DFT results

Ag2 Au3 Hg2 Mg2 (space group Cm)
functional: PBEsol
mean Ag–neighbor distance (12 nearest neighbors): 2.933 Å
mean Hg–neighbor distance (12 nearest neighbors): 2.938 Å

Ag3PtAlGa (space group Pm)
functional: r²SCAN
mean Ag–neighbor distance (12 nearest neighbors): 2.898 Å
mean Pt–neighbor distance (12 nearest neighbors): 2.814 Å

Ag2 Ge3 Rh1 Sc3 (space group Amm2)
functional: r²SCAN
mean Ag–neighbor distance (12 nearest neighbors): 2.948 Å

Ag1 Cu3 Ga4 Pt8 (space group Immm)
functional: r²SCAN
mean Ag–neighbor distance (12 nearest neighbors): 2.780 Å